We ran HSE06+D3(BJ) on a free-standing 2D crystal of ordered Sn0.5Ge0.5Bi2Se4 (remark: doubtful) and found that its ionization potential is 6.00 eV.